1. AgCdInSe3 [Cm]: r²SCAN+rVV10 ΔH$_{f}$ -0.6 eV per atom
2. half-Heusler AlGeLi, at 600 K: DFT (r2SCAN) phonon frequency at 50% of cumulative κ$_{lat}$ (grain size 100 nm) 102 cm-1, phonon frequency at 90% of cumulative κ$_{lat}$ (grain size 100 nm) 252 cm-1
3. GeSnTe$_{3}$ [P$\bar{3}$1m]: r²SCAN+rVV10 (remark: without LO-TO splitting) highest optical phonon frequency at Γ 276 cm-1
4. As$_{2}$STe$_{2}$ [P$\bar{1}$]: r²SCAN+rVV10 (remark: without LO-TO splitting) highest optical phonon frequency at Γ 363 cm-1
5. Al$_{2}$As$_{2}$Ca [R$\bar{3}$m], at 300 K: DFT (r2SCAN) phonon frequency at 50% of cumulative κ$_{lat}$ (grain size 100 nm) 99 cm-1, phonon frequency at 90% of cumulative κ$_{lat}$ (grain size 100 nm) 156 cm-1
6. LaO$_{4}$Ta [C2/c]: DFT (r2SCAN) root mean square displacement (RMSD) of O along the crystallographic a axis at 298 K 0.086 Å, rms displacement of O along the b axis at 298 K 0.083 Å, r.m.s. amplitude of thermal vibration of O along the c-axis at T = 298 K 0.086 Å
7. AuF [Pnma], at 300 K: r²SCAN+rVV10 phonon frequency at 50% of cumulative κ$_{lat}$ (grain size 100 nm) 67 cm-1, phonon frequency at 90% of cumulative κ$_{lat}$ (grain size 100 nm) 181 cm-1
8. BaO$_{4}$Se [I4$_{1}$/a]: DFT (r2SCAN) rms vibrational amplitude of barium along a single axis at T = 298 K 0.112 Å, rms vibrational amplitude of selenium along a single axis at T = 298 K 0.099 Å, rms vibrational amplitude of oxygen along a single axis at T = 298 K 0.141 Å